formula, space group, system, functional, calculated band gap [eV]
MoReS₃Se, "Cm, #8", "freestanding sheet, 2-layer", rVV10, 0.00
MoW2Al3O12, C2/m, -, rMS-RPBEl, 0.00
Cu8In, I4/mmm, "(100) surface, 11.6 Å film", PBEsol, 0.00
Hf2IrSi2, -, "(100) film, about 8 Å thick (on the ordered crystal's own axes), with Ru for the outermost Ir", HSE06, 0.00